Computed values

We ran r²SCAN on Ca4HgSn2 in R-3m and found that its density is 4.516 g/cm³, its mean distance to the nearest neighbour is 3.268 Å, its lattice constant a is 5.380 Å, its lattice constant c is 26.33 Å and its mean distance from the Hg site to its 8 nearest neighbours is 3.289 Å.
We ran r²SCAN on Ti2Co4NiIr in P4/mmm (on the lattice of Ti2Co4IrPt) (remark: doubtful) and found that its density of states within about 0.2 eV of the Fermi level is 0.791 states/eV per atom, its spin polarisation near the Fermi level is -90.10 % and its largest spin moment on one atom is 1.452 μB.